DFT results

Q³ α-cristobalite SiO2(101) surface (4.9 SiOH nm⁻²), band of the bend of OH bonded to Si (mixed with the Si-O stretch of OH bonded to Si; the 2nd highest in wavenumber of 3 such; 4 modes per cell) at the reacting site after the step Hf-O-H* + ZrCl4 → Hf-O-ZrCl3* + HCl (earlier: HfCl4 binds at O-H and loses Cl as HCl, then H2O replaces the grafted group's Cl with OH, releasing HCl (three times)), cell covering 1.6 square nanometres; DFT-PBEsol (remark: not checked against measurements; the product may have lower forms; rough, from few k-points); infrared intensity (per cell, summed over both in-plane directions) 350 km/mol
reduced-density amorphous InGaZnO4 (ρ = 4.75 g cm⁻³), O atom (bonded to 2 In and 1 Ga; 2.73 Å from the defect) at an O vacancy holding two H (charge 0; as two H on metals; the missing O was bonded to 2 In and 1 Ga; nearest metals Ga at 1.7 Å, In at 2.0 Å, In at 2.4 Å, Ga at 3.3 Å and Zn at 3.8 Å); DFT (r2SCAN) (remark: not checked against measurements; a learned potential made the glass; with the core hole its sign may differ); initial-state O 1s binding-energy shift (relative to its element's mean in the defect-free film) 0.05 eV; initial-state O 1s binding-energy shift (relative to the same atom without the defect) 0.21 eV